First-principles data

Task: estimate the r2SCAN+D3(BJ) result for neutral N at an interstitial site in ZnRu2La5 [Fmmm] (32-atom supercell, referenced to the pure elements).
Answer: defect formation energy -1.72 eV

Q: What does r²SCAN give for a neutral Re vacancy in ZrReSe4 [P-1] (36-atom cell, from the pure elements) (remark: doubtful: it includes the strain energy of another functional's geometry)?
A: The defect formation energy is 2.83 eV.

Q: What does PET-OMat-S (machine-learned potential) give for neutral interstitial Al in AlGa7As7Sb [R3m] (48-atom supercell, referenced to the pure elements)?
A: The defect formation energy is 1.48 eV.

Task: estimate the r2SCAN+rVV10 result for the neutral Pd vacancy (site 1 of 5) in AgPd14Mn [P4/mmm] (32-atom supercell, referenced to the pure elements) (remark: doubtful: it includes the strain energy of another functional's geometry).
Answer: defect formation energy 1.58 eV

Q: What does r2SCAN+rVV10 give for the neutral Co vacancy in CoFrF3 [P63/mmc] (30-atom supercell, referenced to the pure elements) (remark: doubtful: the run may have ended in a false, metastable or unconverged electronic or spin state)?
A: The defect formation energy is 1.43 eV.

Task: estimate the r2SCAN+rVV10 result for a neutral C-on-N antisite in HgC4N2H4Br2 [C2/m] (26-atom supercell, referenced to the pure elements) (remark: doubtful: it includes the strain energy of another functional's geometry).
Answer: defect formation energy 1.88 eV

Q: What does r²SCAN give for a neutral Pb vacancy (site 4 of 4) in Pb3Se2Te [P2/m] (24-atom cell, from the pure elements)?
A: The defect formation energy is 2.39 eV.

Task: estimate the r²SCAN result for a neutral Ge-on-Fe antisite (site 2 of 2) in GaFe6Ge [P-6m2] (24-atom supercell, referenced to the pure elements).
Answer: defect formation energy 1.01 eV

Task: estimate the HSE06 result for a neutral Sn vacancy in Sr2SnSb2 [P4/mbm] (30-atom cell, from the pure elements) (remark: doubtful: it includes the strain energy of another functional's geometry).
Answer: defect formation energy -0.34 eV

Q: What does r²SCAN give for a neutral I-on-Mn antisite in MnRb2I6 [Fm-3m] (36-atom supercell, referenced to the pure elements)?
A: The defect formation energy is 3.09 eV.

Task: estimate the MACE-MPA-0 (machine-learned potential) result for the neutral Nb vacancy (next to 7 Mn, 6 Nb and 1 Ru) in RuMn5Nb6 [Immm] (24-atom supercell, referenced to the pure elements).
Answer: defect formation energy 3.03 eV

Q: What does PET-OMat-S (machine-learned potential) give for neutral interstitial Sc in Cu2FeSc8 [C2/m] (33-atom supercell, referenced to the pure elements)?
A: The defect formation energy is 2.16 eV.